Calculated properties

Calculations on Ta substituting for Nb in GdNbO4 in C2/c (1 in 4) with DFT-r2SCAN yield a net spin moment of the cell of 28 μB and a largest spin moment on one atom of 6.750 μB.
Calculations on Ni_Si (site 1 of 2) in beta-B3Si (1 in every 8 substituted) with r2SCAN+rVV10 yield a net spin moment of the cell of 2 μB and a largest spin moment on one atom of 0.843 μB.
Calculations on Si_As in AsIn6N2P3 in Cm, no. 8 (1 in every 4 substituted) with r2SCAN+D4 (remark: doubtful) yield a net spin moment of the cell of 0.250 μB and a largest spin moment on one atom of 0.054 μB.
Calculations on Hg_Al (site 6 of 6) in ordered AlP0.875As0.125 in Amm2, no. 38 (1 in every 16 substituted) with DFT-HSE06 (remark: doubtful) yield a net spin moment of the cell of 1 μB.
With DFT-r2SCAN, we obtain for Fe substituting for In (site 3 of 4) in In4NP2As in P1 (1 in 16) (remark: doubtful: the moment doesn't fit the electron count, so bands are partly filled on this k-mesh) a net spin moment of the cell of 4.889 μB and a largest spin moment on one atom of 3.642 μB.
With DFT-r2SCAN, we obtain for B substituting for Si (site 5 of 5) in SnSi5N8 in Pm (1 in 10) a net spin moment of the cell of 1 μB.
With r2SCAN+D3(BJ), we obtain for Bi substituting for Rh in MgRhF6 in R-3 (1 in 4) (remark: doubtful: the cell isn't fully relaxed) a net spin moment of the cell of 4 μB and a largest spin moment on one atom of 0.640 μB.
Calculations on Vac_Pd^0 (4-fold site) in AgO2Pd in C2/m, no. 12 (24 atoms/cell) with DFT-r2SCAN (remark: doubtful: the moment doesn't fit the electron count, so bands are partly filled on this k-mesh) yield a net spin moment of the cell of 1.518 μB and a largest spin moment on one atom of 0.237 μB.
With PBEsol+U, we obtain for Pb substituting for Mn in Rb2MnF5 in P4/mmm (1 in 4) a net spin moment of the cell of 3 μB and a largest spin moment on one atom of 3.682 μB.
Calculations on Vac_Si^0 (site 2 of 7) in ordered Sn0.25Ge0.3125Si0.4375 in P3m1, no. 156 (48 atoms/cell) with DFT-HSE06 (remark: doubtful) yield a net spin moment of the cell of 0.000 μB.
Calculations on Zr_Hf in Co4HfV in F-43m, no. 216 (1 in every 4 substituted) with OFR2 (remark: doubtful) yield a net spin moment of the cell of 21.18 μB.
With DFT-PBEsol, we obtain for Vac_Cd^0 (site 2 of 2) in ordered Cd0.8Zn0.2Te in I-4m2, no. 119 (30 atoms/cell) (remark: doubtful: the moment doesn't fit the electron count, so bands are partly filled on this k-mesh) a net spin moment of the cell of 1.048 μB and a largest spin moment on one atom of 0.092 μB.
With WC, we obtain for N_O (next to 1 Pt and 2 Sn) in O4PtSn in I4_1md, no. 109 (1 in every 16 substituted) a net spin moment of the cell of 1 μB and a largest spin moment on one atom of 0.693 μB.
Calculations on Er_Nb in ζ-Nb2O5 (1 in every 8 substituted) with HLE17 yield a net spin moment of the cell of 3 μB and a largest spin moment on one atom of 2.743 μB.
Calculations on a neutral O vacancy in Rb3OI in P63/mmc (30-atom cell) with DFT (LDA) (remark: doubtful) yield a net spin moment of the cell of 0.000 μB.
Calculations on Sb_Mo in MoS2Se2V in P-6m2, no. 187 (1 in every 4 substituted) with r2SCAN+D3(BJ) (remark: doubtful) yield a net spin moment of the cell of 5.692 μB.